First-principles data

Formula & System & Functional & Remark & Shortest O–Al bond length [Å] & Longest O–Al bond length [Å] & Oxygen–zirconium bond distance to the adsorbate [Å] \\
\hline
am-Al2O3 with a surface OH concentration of 7.2 per nm² & surface O atom (bonded to 3 Al, and to Zr of the adsorbate; 1.8 Å below the adsorbate-free surface's top heavy atom) beside intact adsorbed ZrCl4, coverage 0.90 per nm² & r²SCAN+rVV10 & one small patch, and a learned potential made the glass; the surface is metastable, as it has a lower form; a bond of the surface opens & 1.85 & 1.96 & 2.38 \\